With DFT-r2SCAN, we obtain for NiAl₃Si₂O₁₀ [P-1, No. 2] a formation energy per atom of -2.83 eV/atom.
Calculations on RbYU₂O₈ [R-3m, No. 166] with DFT-HSE06 yield a computed min. direct gap of 3.86 eV.
Calculations on MgBe₂Te₂Se [P3m1, No. 156] with r²SCAN+rVV10 yield an average volume per atom of 23.6 A^3/atom.
Calculations on Cu2ZnSnSe2S2 [Fmm2] with DFT-r2SCAN yield a theoretical density of 5.17 g/cm3, an energy above the convex hull of competing phases of 21 meV atom⁻¹ and a cohesive energy of 3.45 eV/atom.
With DFT-r2SCAN, we obtain for ordered In₀.₅Al₀.₅Se₀.₄₃₇₅S₀.₅₆₂₅ [P-1, No. 2] a formation energy per atom of -0.88 eV/atom.
With DFT-r2SCAN, we obtain for ordered CsIn₀.₅Ga₀.₅F₃ [R-3m, No. 166] a computed bandgap of 4.02 eV.
With DFT-r2SCAN, we obtain for KBa₇Ni₉Ru₃Zn₄GeAs₁₅ [Pmm2, No. 25] a formation energy per atom of -0.72 eV/atom.
With DFT-r2SCAN, we obtain for interstitial H (Hᵢ) in Fe₇Al [I4/mmm, No. 139] a binding energy of an extra hydrogen atom to the host lattice of -0.13 eV, a partial atomic volume of a single added H atom of 3.1 Å^3, a ΔM_tot of the cell on adding one H atom of -0.01 μB and a decrease in total magnetic moment on adding one H atom of 0.01 μB.
Calculations on InGa3Sb4 [P-43m] with DFT-HSE06 yield a computed min. direct gap of 0.52 eV and a computed band gap in the presence of spin-orbit coupling of 0.27 eV. In the lab, Ga0.75In0.25Sb (alloy, F-43m) shows a band gap of 0.5 eV (polycrystal, 300 K, electrical and optical).
Calculations on the (01-12) facet of ZrRe₂ [R-3m, No. 166] with DFT-r2SCAN yield a surface energy σ of 2.97 J/m2.
With DFT-r2SCAN, we obtain for CeTh₇O₁₆ [Fm-3m, No. 225] an average volume per atom of 14.5 A^3/atom.
With DFT-r2SCAN, we obtain for Ba₁₀La₂Cu₃O₆N₆ [C2/m, No. 12] a rigidity modulus of 32 GPa and a modulus of elasticity of 83 GPa.
With DFT-HSE06, we obtain for Zn₈P₂SeS₃Br₂ [P-4, No. 81] a formation energy per atom of -0.75 eV/atom.
Calculations on Fe₃Pd₄ [C2/m, No. 12] with DFT-r2SCAN yield a formation energy per atom of -0.11 eV/atom.
Calculations on Ba₂In₂Se₅ [Pna2₁, No. 33] with DFT-HSE06 yield a computed bandgap of 2.31 eV.
Calculations on Ta₂TcB₂ [P4/mbm, No. 127] with DFT-r2SCAN yield a formation energy per atom of -0.80 eV/atom.
With DFT-r2SCAN, we obtain for the (110) surface of RhTa7Nb7ReO40 [Cm] (remark: may be polar) a surface energy σ of 1.00 J/m2.
With DFT-r2SCAN, we obtain for the (001) surface of Cs2Cd3Te4 [Ibam] a VBM depth below vacuum of 3.13 eV.
With DFT-r2SCAN, we obtain for the (110) facet of Ga₃Al₄SbAs₆ [Imm2, No. 44] a surface energy σ of 0.89 J/m2.
With DFT-r2SCAN, we obtain for Rb₃PbLa₄Ta₅O₂₁ [P2₁/m, No. 11] an average volume per atom of 16.7 A^3/atom.
With the study of adsorption in HSE06 (starting from r²SCAN's structures), we obtain for the (211) facet of W₃Al [Pm-3n, No. 223] an energy of hydrogen adsorption with the Heyd–Scuseria–Ernzerhof (HSE06) functional of -1.07 eV.
With r²SCAN+U, we obtain for BiCuO₂ [P2₁/m, No. 11] a bulk modulus K of 42 GPa.
Calculations on thallium metavanadate [Pbcm, No. 57] with r²SCAN+U+rVV10 yield an average volume per atom of 16.1 A^3/atom.
With DFT-r2SCAN, we obtain for Y₂Pd₆B [Fm-3m, No. 225] a total magnetic moment per atom of 0.00 Bohr magnetons per atom.